Calculated properties

- K2InCl5·H2O (space group Pnma): r2SCAN meta-GGA (remark: has imaginary modes) total (electronic + ionic) dielectric constant 7.4
- Mg14NiMnO16 (space group #123): r2SCAN+U Mg c-axis RMS displacement at 298 K 0.064 Å, rms thermal displacement of Mg atoms normal to the c axis at 298 K 0.064 Å, Ni c-axis RMS displacement at 298 K 0.058 Å, rms thermal displacement of Ni atoms normal to the c axis at 298 K 0.059 Å, Mn c-axis RMS displacement at 298 K 0.059 Å, rms thermal displacement of Mn atoms normal to the c axis at 298 K 0.064 Å